compound  symmetry  case  functional  remark  transition level above valence band (+1/0) [eV]  transition level below conduction band (+1/0) [eV]
alpha-As2Te3  C2/m  C on As's site, on the 4i site with 3 Te neighbours at a mean 2.67 Å  HSE  a lower state may be missing; spin-orbit coupling matters here, and is left out; this method missed its lab check  0.47  0.30